DFT results

At the DFT-HSE06 level, the (0 0 1) Ga$_{6}$Ti$_{5}$Hf surface (#71) (6.0 Å film) shows a calculated band gap of 0.0 eV.
At the DFT-PBEsol level, ordered ScHf$_{1.5}$Zr$_{0.5}$Zn$_{3}$ (#107) shows a calculated band gap of 0.0 eV.
According to DFT-r2SCAN, the (0 1 0) Al$_{3}$Cu$_{2}$NiHf$_{2}$Sc surface (#38) (16.7 Å film) has a work function of 3.6 eV.
According to DFT-r2SCAN, the (10$\bar{1}$0) In$_{5}$PtY$_{3}$ surface (#189) (6.4 Å film) (remark: doubtful) has a density of states within about 0.2 eV of the Fermi level of 0.844 states/eV per atom.